Simulation summary

B2GP-PLYP-D3(BJ)//ωB97X-D3(BJ) gives the gas-phase dissociative ionization e⁻ + HfCl3(SMe) → HfCl3⁺ + SMe + 2 e⁻ (remark: not checked against measurements) a reaction threshold energy from thermochemistry at 0 K of 11.71 eV.